DFT results

Task: estimate the HSE06 on r2SCAN geometries result for the O atom (of those within 4 Å) whose 1s level changes most at an O vacancy (charge 0) in amorphous InGaZnO4 of low density (4.75 g/cm³) (remark: such values missed their lab check; a learned potential made the glass; some sites aren't minima in HSE06; some sites include a lasting rearrangement of the glass).
Answer: unsigned ¹⁷O QCC (C_Q), avg. of 32 sites 4.79 MHz, smallest absolute ¹⁷O quadrupole coupling constant C_Q among 32 sites 2.76 MHz, 32-site maximum of the magnitude of C_Q = eQV_zz/h for O-17 6.43 MHz and SD (1σ) of abs(C_Q) for ¹⁷O over 32 sites 1.00 MHz

Q: What does ωB97M-V/C-PCM//B3LYP-D4 give for OH⁻ attack on Si(SiH3)3–Br (molecular model of silicon after a halogen etch) in water with rupture of the Si–Br bond (extra explicit H2O: 2, etchant: 1 mol/L, pathway: direct, no adduct) (remark: this method missed its lab check; rough, as its top isn't a saddle)?
A: The activation free energy at 25 °C (largest rise from the reactants or any earlier minimum) is 33.7 kJ mol⁻¹ and the log10 k (Eyring, per bond, k in s⁻¹, 25 °C, 1 M etchant) is 6.9.